Simulation summary

At the rev-vdW-DF2 level, Ge4SSe2Te (Pm) (remark: doubtful) shows an electron effective mass of 0.21 electron masses. At the r²SCAN level, CrN3Ti2 (C2/c) (remark: doubtful: it includes the strain energy of another functional's geometry) shows an energy relative to the C2/m order of -7.331 meV/atom. According to RPBE, bismuth antimonide (P63/mmc) (remark: doubtful: it includes the strain energy of another functional's geometry) has an energy relative to the P2/m structure of 81.59 meV/atom. According to r2SCAN+rVV10, MoS3SeSn (P3m1) (at 1.5 GPa) has a volume of 21 Å³ per atom. At the rev-vdW-DF2 level, Hf3N5V2 (R-3m) (ε_biax = +3% in the (0001) plane, all other strains zero) shows a calculated band gap of 0.0 eV. At the r2SCAN+rVV10 level, CrLa2NiO6 (R-3) shows a density of states within about 0.2 eV of the Fermi level of 0.522 states/eV per atom, a spin polarisation near the Fermi level of 100 % and a largest spin moment on one atom of 2.339 μB. According to GGA-PBEsol, Al2BaO6Ti (P4/mmm) (remark: doubtful: it includes the strain energy of another functional's geometry) has a formation energy of -2.6 eV per atom. At the GGA-PBEsol level, KMnH3 (Pm-3m) shows a transverse speed of sound in a polycrystal of 3.576 km/s and an elastic Debye temperature of 517.6 K.